isolated AlN(10-10) slab of 6 cation planes built from the P6_3mc wurtzite phase, 3×2 cell, bare, 1 In_Al per 92 Å² cell, dopants in the middle layers by r²SCAN+rVV10 (remark: not checked against measurements) → mean effective coordination number of In 4.0, mean bond length of In 2.096 Å, mean Bader charge of In 1.54 e, mean change in the bond vectors far from the dopants 0.01 Å